Simulation summary

Task: estimate the r2SCAN result for cubic Pr3Pt3Sb4 (space group I-43d).
Answer: average Bader volume per Pr atom 20.4 Å³, average Bader volume per Pt atom 24.8 Å³ and average Bader volume per Sb atom 28.4 Å³

Task: estimate the r2SCAN result for orthorhombic Cu3MnS4 (space group Pmn21).
Answer: Cu 3d electron count per atom (filled states) 9.6, occupied Cu 3d band center relative to the Fermi level -2.63 eV, Mn 3d electron count per atom (filled states) 5.4, occupied Mn 3d band center relative to the Fermi level -2.98 eV, S 3p electron count per atom (filled states) 4.8 and occupied S 3p band center relative to the Fermi level -3.73 eV

Task: estimate the r2SCAN result for monoclinic CdCu2SSe3Si (space group Cm).
Answer: mean atoms-in-molecules (AIM) charge on Cu 0.45 e, mean atoms-in-molecules (AIM) charge on Cd 0.86 e, mean atoms-in-molecules (AIM) charge on Si 2.24 e, mean atoms-in-molecules (AIM) charge on Se -0.95 e and mean atoms-in-molecules (AIM) charge on S -1.14 e

Task: estimate the r²SCAN+rVV10 result for monoclinic H2O4Te (space group Pc).
Answer: electron effective mass parallel to the layers 0.56 m_e, conduction-band density-of-states effective mass 0.58 m_e, effective conduction band density of states (300 K) 1.1e+19 cm⁻³, energy separation to the next conduction band 3.55 eV, mh 2.6 m_e and in-plane hole effective mass m*h,∥ 2.3 m_e

Task: estimate the r²SCAN+rVV10 result for monoclinic Al2Ba2CaSb4 (space group C2/m).
Answer: electron effective mass along [010] 0.11 m_e, electron effective mass along a direction 2° from [001] 0.82 m_e and effective mass of conduction electrons along a direction inclined 2° to the reciprocal lattice vector a* 1.7 m_e

Q: What does r²SCAN+U give for monoclinic CeNbO6Ra2 (space group C2/m)?
A: The Ce 5d electron count per atom (filled states) is 1.2, the occupied Ce 5d band center relative to the valence band maximum is -5.05 eV, the Ce 4f electron count per atom (filled states) is 1.3, the occupied Ce 4f band center relative to the valence band maximum is -0.48 eV, the Nb 4d electron count per atom (filled states) is 2.5 and the occupied Nb 4d band center relative to the valence band maximum is -5.97 eV.

Q: What does r²SCAN+rVV10 give for monoclinic C8H3F2MnO5 (space group P21/c)?
A: The Mn 3d electron count per atom (filled states) is 6.0, the occupied Mn 3d band center relative to the valence band maximum is -1.72 eV, the H 1s electron count per atom (filled states) is 0.7, the occupied H 1s band center relative to the valence band maximum is -5.52 eV, the C 2p electron count per atom (filled states) is 2.3 and the occupied C 2p band center relative to the valence band maximum is -5.11 eV.

Q: What does r²SCAN+U+rVV10 give for monoclinic Cl6CoCsLa (space group C2)?
A: The conduction-band density-of-states effective mass is 15 m_e, the effective conduction band density of states (300 K) is 1.5e+21 cm⁻³, the separation between the lowest conduction band and the next one of the same spin is 0.59 eV, the ΔE from CBM to opposite-spin CBM is 1.26 eV, the mh is 12 m_e and the hole DOS effective mass is 8.8 m_e.

Task: estimate the r2SCAN result for Ca5Ag3 (space group I4/mcm).
Answer: G-modulus 13.2 GPa, tensile modulus 34.9 GPa, Poisson coefficient 0.32, mass density 3.68 g/cm3, bulk modulus 31.8 GPa and universal anisotropic index 0.34

Q: What does HSE06 give for A-site-ordered perovskite CaCu3Fe4O12 (space group Im-3)?
A: The calculated band-gap energy is 0.00 eV.

Task: estimate the r2SCAN result for tetragonal AuCa2Ge4Pt3 (space group P-4m2).
Answer: principal EFG component Vzz at the Ca site 0.64 ×10²¹ V/m², (Vxx − Vyy)/Vzz at the Ca site 0.54, Ca quadrupolar coupling constant CQ (absolute value) 0.632 MHz and highest ν_NQR(Ca) 0.131 MHz

Q: What does r2SCAN give for orthorhombic MgScZn10 (space group Pmmm)?
A: The Im ε_inter at ħω = 3 eV is 22 and the Im ε_inter at ħω = 5 eV is 4.1.

Task: estimate the r²SCAN+U+rVV10 result for triclinic Cl8Cu2KTi (space group P-1).
Answer: dNN(Cu–Cl) 2.23 Å, dNN(Ti–Cl) 2.29 Å and dNN(K–Cl) 3.09 Å

Q: What does r2SCAN give for monoclinic Cu3Ni2Rh4 (space group C2/m)?
A: The volume per atom is 12.5 Å^3/atom.

Q: What does r2SCAN give for NbMnAs (space group P-62m)?
A: The ΔHf is -0.52 eV per atom.

Q: What does r²SCAN+U+rVV10 give for rhombohedral Cl6MnSrTl2 (space group R-3)?
A: The principal EFG component Vzz at the Tl site is 4.75 ×10²¹ V/m², the (Vxx − Vyy)/Vzz at the Tl site is 0.00, the principal EFG component Vzz at the Sr site is 3.41 ×10²¹ V/m², the (Vxx − Vyy)/Vzz at the Sr site is 0.00, the Sr quadrupolar coupling constant CQ (absolute value) is 25.2 MHz and the highest ν_NQR(Sr) is 4.19 MHz.

Q: What does r2SCAN give for tetragonal GaGe2Ni7 (space group I4/mmm)?
A: The Im ε_inter at ħω = 0.5 eV is 109, the Im ε_inter at ħω = 0.75 eV is 59, the Im ε_inter at ħω = 1 eV is 57, the Im ε_inter at ħω = 1.25 eV is 42, the Im ε_inter at ħω = 1.5 eV is 27 and the Im ε_inter at ħω = 2 eV is 16.

Task: estimate the r²SCAN+U result for orthorhombic CrO7RuY2 (space group Imma).
Answer: K/μ 1.85, longitudinal acoustic velocity 7.63 km/s, vt 4.28 km/s, average sound velocity 4.76 km/s, ΘD 625 K and κ_min 1.8 W m-1 K-1

Task: estimate the r²SCAN+rVV10 result for triclinic Ag2BaSSe3V (space group P1).
Answer: C45 0.5 GPa, C46 -1.5 GPa and C56 2.1 GPa

Q: What does r2SCAN give for orthorhombic AuSb2Zr (space group Amm2)?
A: The electronic density of states N(EF) with SO coupling is 0.58 per eV per atom.

Q: What does r2SCAN give for trigonal HfO9Ra3Sn2 (space group P-3m1)?
A: The mean atoms-in-molecules (AIM) charge on Ra is 1.61 e, the mean atoms-in-molecules (AIM) charge on Hf is 2.68 e, the mean atoms-in-molecules (AIM) charge on Sn is 2.54 e and the mean atoms-in-molecules (AIM) charge on O is -1.40 e.

Q: What does r2SCAN give for rhombohedral AlCr8Ti3 (space group R3m)?
A: The Im ε_inter at ħω = 3 eV is 20 and the Im ε_inter at ħω = 5 eV is 11.

Task: estimate the r²SCAN+rVV10 shifted to the HSE06 gap result for monoclinic Al2GaTe3 (space group C2/m).
Answer: static index of refraction (electronic only) 2.80, high-frequency dielectric constant 7.83, index of refraction at 589 nm 3.15, long-wavelength Δn 0.107, birefringence at 589 nm 0.098 and direct absorption onset at α = 1 μm⁻¹ 2.36 eV

Q: What does HSE06 give for orthorhombic AgF8Li2Rh (space group Cmmm)?
A: The calculated band-gap energy is 2.06 eV.

Q: What does r2SCAN give for La5CuGa4 (space group P4/mmm)?
A: The average Bader volume per La atom is 24.7 Å³, the average Bader volume per Cu atom is 25.1 Å³ and the average Bader volume per Ga atom is 28.7 Å³.

Q: What does r²SCAN+rVV10 shifted to the HSE06 gap give for Rb4Au2IBr (space group P2/m)?
A: The static index of refraction (electronic only) is 1.89, the high-frequency dielectric constant is 3.56, the index of refraction at 589 nm is 1.99, the long-wavelength Δn is 0.015, the birefringence at 589 nm is 0.033 and the Abbe number (νd) is 11.

Q: What does r2SCAN give for Sr2Ni3Zn2 (space group C2/m)?
A: The Im ε_inter at ħω = 0.5 eV is 53, the Im ε_inter at ħω = 0.75 eV is 38, the Im ε_inter at ħω = 1 eV is 35, the Im ε_inter at ħω = 1.25 eV is 28, the Im ε_inter at ħω = 1.5 eV is 22 and the Im ε_inter at ħω = 2 eV is 13.

Q: What does r²SCAN+rVV10 give for tetragonal HgI6Tl4 (space group P4/mnc)?
A: The bulk elastic modulus is 20 GPa.

Task: estimate the r²SCAN shifted to the HSE06 gap+SOC result for monoclinic BiCl6K3 (space group P21/c).
Answer: static index of refraction (electronic only) 1.78, high-frequency dielectric constant 3.17, index of refraction at 589 nm 1.84, long-wavelength Δn 0.007, birefringence at 589 nm 0.007 and Abbe number (νd) 18

Task: estimate the r2SCAN result for MgHf2In (space group P4/mmm).
Answer: electronic density of states N(EF) with SO coupling 0.84 per eV per atom

Q: What does r2SCAN give for monoclinic AsRuTe (space group P21/c)?
A: The conduction-band density-of-states effective mass is 1.8 m_e, the effective conduction band density of states (300 K) is 6.2e+19 cm⁻³, the energy separation to the next conduction band is 0.00 eV, the mh is 0.85 m_e, the hole DOS effective mass is 0.99 m_e and the 300 K effective density of valence-band states NV is 2.5e+19 cm⁻³.

Task: estimate the r²SCAN+rVV10 result for triclinic C17H11NO (space group P-1).
Answer: bulk elastic modulus 13 GPa